Calculated properties

crystal, symmetry, method, formation energy [eV/atom]
HfNiSi, F-43m, PET-OMat-S (machine-learned potential), -0.8